1. bare Si(100) slab with p(2×2) dimer buckling, I atom (bonded to Hf, and to Si of the surface; one of 2 alike) of intact adsorbed HfI4, coverage = 0.85/nm2: PBEsol ΔSCF on r2SCAN+rVV10 geometries (remark: not checked against measurements) I 3d5/2 XPS chemical shift referenced to the I atom bonded to Hf in the free HfI4 molecule -1.11 eV
2. bare NiAl(110), I atom (bonded to 2 Ni and Al of the surface) of reacted HI (split into I (on Al and Ni) and H (on Ni)), coverage 1.08 per nm²: PBEsol ΔSCF on r2SCAN+rVV10 geometries (remark: not checked against measurements; other products may be lower) I 3d5/2 binding energy shift relative to I bonded to H in gas-phase HI (work function of the adsorbate-free surface added) -2.85 eV
3. Mo(110) with one threefold-site O atom per two top-layer Mo atoms (2×1 periodicity), I atom (bonded to Si) of intact adsorbed SiH2I2, coverage = 0.89/nm2: r2SCAN ΔSCF on r2SCAN+rVV10 geometries (remark: not checked against measurements; at best metastable, as a reacted form is lower) I 3d5/2 binding energy shift relative to I bonded to Si in gas-phase SiH2I2 (work function of the adsorbate-free surface added) -1.02 eV, initial-state contribution to the iodine 3d5/2 chemical shift from iodine bonded to silicon in SiH2I2 vapour, corrected by adding the adsorbate-free substrate's work function 1.22 eV, core-hole screening part of the I 3d5/2 CLS relative to I bonded to Si in an isolated SiH2I2 molecule, with the pre-adsorption surface work function added to the binding energy -2.24 eV
4. bare Ir(111), I atom (bonded to 3 Ir of the surface; one of 2 alike) of reacted TiI4 (split into I2Ti (on Ir) and 2 × I (on Ir)), coverage 0.98 per nm²: PBEsol ΔSCF on r2SCAN+rVV10 geometries (remark: not checked against measurements; other products may be lower) core-level I 3d5/2 binding-energy shift (relative to I bonded to Ti in gaseous titanium tetraiodide, after adding the adsorbate-free surface's work function) -0.70 eV
5. fluorinated monoclinic HfO2(-111) with a surface F density of 18.3 × 10¹⁴ cm⁻², I atom (in HfI3; bonded to Hf; one of 3 alike) of reacted HfI4 (split into HfI3 (on F) and I (on Hf)), coverage = 0.76/nm2: HSE06 ΔSCF on r2SCAN+rVV10 geometries (remark: not checked against measurements; the surface is metastable, as it has a lower form; other products may be lower) I 3d5/2 XPS chemical shift referenced to the I atom bonded to Hf in the free HfI4 molecule -1.20 eV
6. bare, unpassivated (0001) surface of the α polymorph of Al2O3, I atom (bonded to Al of the surface) of reacted TiI4 (split into I3Ti (on Al and O) and I (on Al)), coverage = 0.73/nm2: PBEsol ΔSCF on r2SCAN+rVV10 geometries (remark: not checked against measurements; other products may be lower) core-level I 3d5/2 binding-energy shift (relative to I bonded to Ti in gaseous titanium tetraiodide) -2.52 eV
7. TiN(111), with a full layer of O in the places of the next N, and H on one O in three, I atom (bonded to Hf; accepting an H bond from O; one of 4 alike) of intact adsorbed HfI4, coverage 1.08 per nm²: RPBE ΔSCF on r2SCAN+rVV10 geometries (remark: not checked against measurements; an idealized termination) I 3d5/2 binding energy shift relative to I bonded to Hf in gas-phase HfI4 (work function of the adsorbate-free surface added) -3.45 eV
8. bare RuAl(110), I atom (in I3Ti; bonded to Ti, and to Al and 2 Ru of the surface) of reacted TiI4 (split into I3Ti (on Al and Ru) and I (on Al and Ru)), coverage 1.00 per nm²: PBEsol ΔSCF on r2SCAN+rVV10 geometries (remark: not checked against measurements; other products may be lower) core-level I 3d5/2 binding-energy shift (relative to I bonded to Ti in gaseous titanium tetraiodide, after adding the adsorbate-free surface's work function) -1.45 eV
9. bare (010) surface of NiSi (space group Pnma, b < a and b < c), I atom (bonded to Si of the surface) of intact adsorbed SiH2I2, coverage = 0.89/nm2: PBEsol ΔSCF on r2SCAN+rVV10 geometries (remark: not checked against measurements; the thin slab distorts; the surface is metastable, as it has a lower form; partly dissociated, with a bond stretched by over 18%; at best metastable, as a reacted form is lower) I 3d5/2 binding energy shift relative to I bonded to Si in gas-phase SiH2I2 (work function of the adsorbate-free surface added) -2.25 eV
10. (0001) face of ruthenium with 25% of its hcp hollows filled by oxygen in a 2×2 superstructure, I atom (bonded to 3 Ru of the surface) of reacted SiH2I2 (split into HISi (on O and Ru), H (on Ru) and I (on Ru)), coverage = 0.99/nm2: r2SCAN ΔSCF on r2SCAN+rVV10 geometries (remark: not checked against measurements; other products may be lower) I 3d5/2 binding energy shift relative to I bonded to Si in gas-phase SiH2I2 (work function of the adsorbate-free surface added) -1.76 eV, initial-state contribution to the iodine 3d5/2 chemical shift from iodine bonded to silicon in SiH2I2 vapour, corrected by adding the adsorbate-free substrate's work function 1.32 eV, core-hole screening part of the I 3d5/2 CLS relative to I bonded to Si in an isolated SiH2I2 molecule, with the pre-adsorption surface work function added to the binding energy -3.08 eV
11. bare Cu(111), I atom (bonded to 3 Cu of the surface; one of 2 alike) of intact adsorbed SiH2I2, coverage 1.14 per nm²: r2SCAN ΔSCF on r2SCAN+rVV10 geometries (remark: not checked against measurements; partly dissociated, with a bond stretched by over 18%; at best metastable, as a reacted form is lower) I 3d5/2 binding energy shift relative to I bonded to Si in gas-phase SiH2I2 (work function of the adsorbate-free surface added) -2.12 eV, initial-state contribution to the iodine 3d5/2 chemical shift from iodine bonded to silicon in SiH2I2 vapour, corrected by adding the adsorbate-free substrate's work function 0.89 eV, core-hole screening part of the I 3d5/2 CLS relative to I bonded to Si in an isolated SiH2I2 molecule, with the pre-adsorption surface work function added to the binding energy -3.01 eV